| formula | symmetry | method | remark | result |
|---|---|---|---|---|
| Rb2ZrClI3Br2 | Cm, no. 8 | r²SCAN+rVV10+SOC | - | orientationally averaged effective hole mass (harmonic average) 0.900 mₑ |
| LiHfPtAl intermetallic | F-43m, no. 216 | HLE17 | - | orientationally averaged effective hole mass (harmonic average) 0.538 mₑ |
| NaCaCdBi | F-43m | HSEsol | doubtful: the gap is so narrow that the bands may be inverted | orientationally averaged effective hole mass (harmonic average) 0.088 mₑ |
| Ba3As2P4N8O6 | P-1 | MGGAC | doubtful | orientationally averaged effective hole mass (harmonic average) 1.573 mₑ |
| magnesium silver chloride (MgAgCl3) | R-3, no. 148 | r²SCAN+D3(BJ)-ATM | doubtful | orientationally averaged effective hole mass (harmonic average) 2.280 mₑ |
| Ti3Si4C7 | R3m, no. 160 | r2SCAN meta-GGA | - | orientationally averaged effective hole mass (harmonic average) 0.746 mₑ |
| Se2PtS6 | C2/m, no. 12 | r²SCAN+D3(BJ) | doubtful | orientationally averaged effective hole mass (harmonic average) 0.813 mₑ |
| Cs4Na2AsP | P-6m2, no. 187 | PBEsol+D3(BJ) | - | orientationally averaged effective hole mass (harmonic average) 2.429 mₑ |
| Pb4Se2STe | Cmmm, no. 65 | r2SCAN meta-GGA | doubtful | orientationally averaged effective hole mass (harmonic average) 0.134 mₑ |
| K2ZrBr5I | I4mm, no. 107 | r2SCAN meta-GGA | doubtful | orientationally averaged effective hole mass (harmonic average) 1.059 mₑ |
| lead cadmium tin selenide (Pb2CdSnSe4) | R-3m, no. 166 | r2SCAN meta-GGA | - | orientationally averaged effective hole mass (harmonic average) 0.261 mₑ |
| AgInGa4S4Se4 | P-42m | r2SCAN meta-GGA | - | orientationally averaged effective hole mass (harmonic average) 0.815 mₑ; ω_max(Γ) of the simulation cell 349.5 cm^-1; enthalpy of mixing ΔH_mix from the P-42m end members AgIn5S4Se4 and AgGa5S4Se4 9.748 meV/atom |
| calcium aluminum gallium oxide (Ca4AlGa3O10) | Fmm2, no. 42 | DFT (PBEsol) | doubtful | orientationally averaged effective hole mass (harmonic average) 1.376 mₑ |
| CaPbTe2 | P4/mmm | WC | doubtful | orientationally averaged effective hole mass (harmonic average) 0.133 mₑ |
| Na2MgSnSe4 | I-4 | r²SCAN+D3(BJ)-ATM | - | orientationally averaged effective hole mass (harmonic average) 0.630 mₑ |
| Cs2TeSOF4 | Cm, no. 8 | r2SCAN meta-GGA | doubtful | orientationally averaged effective hole mass (harmonic average) 4.628 mₑ |
| FrGe2F5 | I4/mmm | DFT (PBEsol) | - | orientationally averaged effective hole mass (harmonic average) 0.542 mₑ |
| BeMg3SeTe3 | P3m1, no. 156 | GLLB-SC | - | orientationally averaged effective hole mass (harmonic average) 0.530 mₑ |
| Ba4Sr2Te5S | Cm | r2SCAN meta-GGA | - | orientationally averaged effective hole mass (harmonic average) 0.455 mₑ; enthalpy of mixing ΔH_mix from the P-3m1 end members Ba2SrS3 and Ba2SrTe3 26.08 meV/atom |
| AuGaSe2 | P42/m | DFT-LDA | - | orientationally averaged effective hole mass (harmonic average) 0.518 mₑ; VRH shear modulus G 6.69 GPa; E_VRH 17.74 GPa; c11 21.05 GPa; c12 12.81 GPa |
| Al5P4As | I-4m2, no. 119 | SCAN | - | orientationally averaged effective hole mass (harmonic average) 0.378 mₑ |
| SrAg2Te2 | I4/mmm | DFT-LDA | - | orientationally averaged effective hole mass (harmonic average) 0.425 mₑ |
| MgCd2ZnSSe3 | Pm, no. 6 | DFT (PBEsol) | - | orientationally averaged effective hole mass (harmonic average) 0.264 mₑ; VRH shear modulus G 18.02 GPa; E_VRH 48.69 GPa; Poisson's ratio (Hill) 0.351; speed of sound (longitudinal, polycrystalline) 4.041 km/s |
| rubidium copper sulfide (RbCuS) | Cmcm, no. 63 | MS-PBEl | doubtful | orientationally averaged effective hole mass (harmonic average) 0.928 mₑ |